Calculated properties

Formula & Method & Shortest bond between an Pt atom of the adsorbate and an Pt atom of the surface [Å] & Shortest C–Pt bond length between adsorbate and surface [Å] & d_max(Pt-C) within the adsorbate [Å] & C–H bond length in the adsorbate [Å] \\
\hline
Pt(CH2)(CH3) adsorbed on Pt(111) & rev-vdW-DF2 & 2.60 & 2.04 & 2.03 & 1.10 \\